First-principles data

We ran vdW-DF2 on Hg substituting for In in ScInGa2O6 in R3 (1 in 4) and found that its total magnetic moment per cell is 1 μB and its highest spin moment of any atom is 0.133 μB.
When bismuth at the germanium position (Bi_Ge) in GeSi2O6 in C2 (1/4 substitution) is calculated with DFT-PBE, the total magnetic moment per cell is 1 μB and the highest spin moment of any atom is 0.148 μB.
When a neutral indium monovacancy (V_In) in β-indium monoselenide in P6_3/mmc (cell size N_atoms = 32) is calculated with r2SCAN+D3(BJ) (remark: doubtful: the moment doesn't fit the electron count, so bands are partly filled on this k-mesh), the total magnetic moment per cell is 0.555 μB and the highest spin moment of any atom is 0.045 μB.
We ran AM05 on yttrium at the barium position (Y_Ba) in cubic barium chloride (1/8 substitution) and found that its total magnetic moment per cell is 0.996 μB and its highest spin moment of any atom is 0.623 μB.